Calculated properties

crystal; symmetry; system; functional; E_vac − EF [eV]
orthorhombic dinickel boride; #62; (001) surface, 6.2 Å slab; HSE12; 4.88